r2SCAN+rVV10 predicts that the reaction O-H* + RuCpEt(CO)2 → O-RuEt(CO)2* + CpH (RuCpEt(CO)2 = dicarbonyl(cyclopentadienyl)(ethyl)ruthenium) at a full inhibitor layer of (dimethylamino)trimethylsilane (bound by SiMe3(NMe2) + H* → SiC3H9* + C2H7N; 2.8 per nm²), less one molecule per cell, on OH-terminated amorphous SiO2 (4.1 OH nm⁻²) (1.45 nm² surface unit cell) (remark: one patch of a glass that a learned potential made; the slab has a lower form) has a q_Bader of the reacting O atom at the transition state of -1.44 e, a q_Bader of the reacting H atom at the transition state of 0.41 e, a q_Bader of the reacting Ru atom at the transition state of 0.95 e and a q_Bader of the reacting C atom at the transition state of -0.18 e.